Calculated properties

Cu$_3$Ag$_3$Co$_2$ [Amm2, No. 38]; MACE-MPA-0 (machine-learned potential); lowest optical phonon frequency at Γ (imaginary shown as negative) 70.86 cm⁻¹
CuNi$_2$Rh$_4$Co [P4mm, No. 99]; GGA-PBEsol; lowest optical phonon frequency at Γ (imaginary shown as negative) 75.80 cm⁻¹
AgSc$_5$S$_8$ [F$\bar{4}$3m, No. 216]; GGA-PBEsol; lowest optical phonon frequency at Γ (imaginary shown as negative) 80.23 cm⁻¹; birefringence (n$_e$ − n$_o$) 0.000
C$_{30}$H$_{10}$F$_6$N$_2$O$_4$S$_2$ [P2$_1$/c, No. 14]; rVV10; lowest optical phonon frequency at Γ (imaginary shown as negative) 35.36 cm⁻¹
Ni$_4$Co$_3$ [C2/m, No. 12]; PET-OMat-S (machine-learned potential); lowest optical phonon frequency at Γ (imaginary shown as negative) 161.8 cm⁻¹
CoV$_6$Si$_7$ [P4/mmm, No. 123]; PET-OMat-S (machine-learned potential); lowest optical phonon frequency at Γ (imaginary shown as negative) 43.66 cm⁻¹
Nb7Cu [I4/mmm]; GFN1-xTB (tight binding); lowest optical phonon frequency at Γ (imaginary shown as negative) 73.94 cm⁻¹
PdPtCo$_6$ [Fm$\bar{3}$m, No. 225]; PET-OMat-S (machine-learned potential); lowest optical phonon frequency at Γ (imaginary shown as negative) 64.61 cm⁻¹
Cu$_3$HgS$_3$Te [P3m1, No. 156]; GGA-PBEsol; lowest optical phonon frequency at Γ (imaginary shown as negative) 27.82 cm⁻¹
InAl$_2$PtSr$_3$Sb$_2$ [Amm2, No. 38]; PET-OMAD-S (machine-learned potential); lowest optical phonon frequency at Γ (imaginary shown as negative) 54.43 cm⁻¹
C2H8FN4O4P [Cc], at 3 GPa; PET-MAD-S 1.6+D3(BJ) (machine-learned potential); lowest optical phonon frequency at Γ (imaginary shown as negative) 37.11 cm⁻¹
CaNa2I4 [C2/m]; GGA-PBEsol; lowest optical phonon frequency at Γ (imaginary shown as negative) 19.62 cm⁻¹